Calculated properties

When the band of the bend of MoH bonded to three Cl and O (one mode per cell) at the reacting site after the step O-MoCl4* + SiH4 → O-MoHCl3* + SiH3Cl (earlier: MoCl5 binds at O-H and loses Cl as HCl) on hydroxylated (101) face of α-cristobalite SiO2 with 4.9 OH nm⁻² present as single silanols (cell covering 1.6 square nanometres) is calculated with rev-vdW-DF2 (remark: such values missed their lab check in r2SCAN+rVV10; the product may have lower forms), the vibrational frequency in the harmonic approximation is 816 1/cm.